First-principles data

Experimentally, SiO2 (amorphous) has an electron affinity of 0.9 eV (298 K).
Task: estimate the r²SCAN result for the (001) surface of stishovite (SiO2) (space group P42/mnm) (6.7 Å film).
Answer: electron affinity 4.2 eV

Task: estimate the HSEsol result for the (11-20) surface of GeSi2 (space group P3m1) (5.8 Å film, hydrogen-capped).
Answer: electron affinity 3.1 eV